DFT results

r2SCAN predicts that InB6N4P3 (space group Imm2, no. 44) has a formation energy of -0.27 eV/atom.
optB86b-vdW predicts that La2GaAl4Si (space group Amm2, no. 38) has a formation energy of -0.52 eV/atom.
TM gives Nb4GaO8 (space group F-43m, no. 216) a formation energy of -2.23 eV/atom.
LDA predicts that LiNi5 (space group R32, no. 155) (remark: doubtful: it includes the strain energy of another functional's geometry) has a formation energy of 0.04 eV/atom.
r²SCAN+D3(BJ) predicts that BiSb3S3Te3 (space group Pm) has a formation energy of -0.23 eV/atom.
r2SCAN gives V3PdN (space group Pm-3m, no. 221) a formation energy of -0.68 eV/atom.
rSCAN predicts that CsVCl3 (space group P6_3/mmc, no. 194) (remark: doubtful: it includes the strain energy of another functional's geometry) has a formation energy of -1.92 eV/atom.
HSE06 predicts that MgCdGe2As4 (space group C2, no. 5) (chemically ordered, C2) has a formation energy of -0.25 eV/atom.
PBEsol predicts that Mg4In4Ga (space group Cm, no. 8) has a formation energy of -0.09 eV/atom.
r2SCAN predicts that CsVCl6 (space group F-43m, no. 216) has a formation energy of -1.49 eV/atom.
r2SCAN predicts that SrAg2S2 (space group C2/c) has a formation energy of -1.03 eV/atom.
PBEsol predicts that Hf2ScN (space group R3m, no. 160) has a formation energy of -0.98 eV/atom.